Simulation summary

| Compound | Symmetry | Functional | Critical temperature Tc (Coulomb pseudopotential μ* = 0.10) [K] | Critical temperature Tc (Coulomb pseudopotential μ* = 0.16) [K] |
|---|---|---|---|---|
| MgCuAl2 | Cmcm | r²SCAN | 0.00 | 0.00 |
| orthorhombic perovskite SrNbO3 | - | r²SCAN | 0.00 | 0.00 |
| Bi-IV | - | PBEsol + spin-orbit coupling | 8.4 | 6.8 |
| LaRh6Ge4 | P-6m2 | r²SCAN | 0.00 | 0.00 |
| NbFeP | Pnma | r²SCAN | 0.00 | 0.00 |
| L12 ScIr3 | Pm-3m | r²SCAN | 9.3 | 5.9 |
| CaLaCu4 | Immm | r²SCAN | 0.83 | 0.19 |
| Sr2CuGe3 | Fmmm | r²SCAN | 0.00 | 0.00 |
| Ti2SbP | P63/mmc | PBEsol + spin-orbit coupling | 0.00 | 0.00 |
| Sc2MgIr4Ga | P4/mmm | PBEsol + spin-orbit coupling | 0.00 | 0.00 |
| Ca3Pd7Zn2 | R-3m | r²SCAN | 0.00 | 0.00 |
| Ca2Ni3Cu | R-3m | r²SCAN | 0.00 | 0.00 |
| LaAuIn | P-62m | PBEsol + spin-orbit coupling | 0.00 | 0.00 |
| Ba2ZnGa4Al3 | P-4m2 | r²SCAN | 0.40 | 0.00 |
| LaPd2Al3 | P6/mmm | r²SCAN | 1.1 | 0.21 |
| ScCu2 | I4/mmm | r²SCAN | 0.00 | 0.00 |
| L12 Pt3Zn | Pm-3m | r²SCAN | 2.2 | 0.81 |
| Nb4InAlC2 | P-6m2 | r²SCAN | 1.2 | 0.19 |
| ZrSb | P213 | PBEsol + spin-orbit coupling | 0.00 | 0.00 |
| Ag4Zn5 | I4/mmm | r²SCAN | 0.45 | 0.00 |
| Nb6Zn7 | R-3m | r²SCAN | 0.00 | 0.00 |
| Pt2RhSn | P4/mmm | PBEsol + spin-orbit coupling | 0.40 | 0.00 |
| MgAu2Ga | P63/mmc | r²SCAN | 0.00 | 0.00 |
| CaRu2SiP | I4mm | r²SCAN | 0.91 | 0.11 |
| RhBe | Pm-3m | r²SCAN | 0.51 | 0.00 |
| RhIn3 | P42/mnm | r²SCAN | 0.40 | 0.00 |
| NbS | P-6m2 | r²SCAN | 5.9 | 2.5 |
| Zr5CuBi3 | P63/mcm | r²SCAN | 0.13 | 0.00 |
| TiCu2P2 | P-3m1 | r²SCAN | 0.00 | 0.00 |
| Nb5B6 | Cmmm | r²SCAN | 0.42 | 0.00 |
| ZrCuSi2 | P4/nmm | r²SCAN | 0.81 | 0.00 |
| SrPdP | P63/mmc | r²SCAN | 1.3 | 0.34 |